compound & space group & functional & result \\
\hline
Ru2MnAl & P4/mmm & r2SCAN & K_0 216 GPa \\
MgIr3Si7 & R-3c & r2SCAN & shear modulus G 89.3 GPa; Young's modulus 231 GPa; Poisson's ratio 0.29; calculated density 8.14 g/cm3; bulk modulus (K) 183 GPa; universal anisotropy index A^U 0.08 \\
Mg2PtAu & P4/mmm & r2SCAN & Im ε_inter at ħω = 3 eV 5.9; Im ε_inter at ħω = 5 eV 3.2 \\
Ba5Y8Co4O21 & I4/m & r2SCAN+U & site-projected magnetic moment of Co 2.50 Bohr magnetons \\
Pd2Ag3 & P2_1/m & r2SCAN & Im ε_inter at ħω = 3 eV 8.9; Im ε_inter at ħω = 5 eV 4.3 \\
CsCdInCl6 & P312 & r2SCAN+rVV10 & conduction-band effective mass 0.76 m0 \\
Pb2NiWO6 & Fm-3m & r2SCAN+U & mean atoms-in-molecules (AIM) charge on Pb 1.48 e; mean atoms-in-molecules (AIM) charge on Ni 1.40 e; mean atoms-in-molecules (AIM) charge on W 3.17 e; mean atoms-in-molecules (AIM) charge on O -1.25 e \\
BiCu2O3 & C2/m & r2SCAN+U & magnetic moment 0.00 Bohr magnetons per atom \\
Hf2GaN & R-3m & r2SCAN & Im ε_inter at ħω = 3 eV 14; Im ε_inter at ħω = 5 eV 7.1 \\
Tl2PdBr3F & Amm2 & r2SCAN+rVV10 & formation energy from the elements -0.97 eV per atom \\
CaLa3Rh2 & C2/m & r2SCAN & volume per atom 31.9 Å³/atom \\
Cr2NiB2 & Immm & HSE06 & calculated band gap 0.76 eV \\
Hf5Sn4 & P6_3/mcm & r2SCAN & number of electrons in occupied 5d states per Hf atom 3.2; occupied Hf 5d band center relative to the Fermi level -1.97 eV; number of electrons in occupied 5s states per Sn atom 1.3; occupied Sn 5s band center relative to the Fermi level -8.01 eV; number of electrons in occupied 5p states per Sn atom 2.9; occupied Sn 5p band center relative to the Fermi level -3.04 eV \\
LaY2Mg9 & R-3m & r2SCAN & mean atoms-in-molecules (AIM) charge on La 1.11 e; mean atoms-in-molecules (AIM) charge on Y 1.18 e \\
BaPt3P2 & C2/m & r2SCAN & bulk-to-shear modulus ratio 3.62; longitudinal elastic wave velocity (v_l) 3.81 km s⁻¹; transverse wave speed c_T 1.71 km s⁻¹; Debye-averaged speed of sound 1.93 km s⁻¹; Debye temperature 211 K; minimum phonon thermal conductivity 0.54 W/m-K \\
LaMg8Cu4 & I4/mmm & r2SCAN & Im ε_inter at ħω = 0.5 eV 151; Im ε_inter at ħω = 0.75 eV 70; Im ε_inter at ħω = 1 eV 41; Im ε_inter at ħω = 1.25 eV 25; Im ε_inter at ħω = 1.5 eV 21; Im ε_inter at ħω = 2 eV 18 \\